Calculated properties

* RbAgF5 [P21]: r2SCAN+rVV10 volume 15 Å³ per atom
* sodium iron vanadium oxide (NaFe4VO8) [C2/m]: r2SCAN+U volume 11 Å³ per atom
* Bi5As3Te3 [R3m]: r2SCAN+rVV10 volume 30 Å³ per atom
* SbPO3F2 [P1]: r2SCAN+D4 volume 15 Å³ per atom